First-principles data

At the HSE06 level, Co5Ge (P-3m1) (external pressure of 5 GPa) shows a volume of 11.6 Å³/atom.

At the SevenNet-0 (machine-learned potential) level, ordered Mg0.8Hg0.2O (C2/m) shows a volume of 10.8 Å³/atom.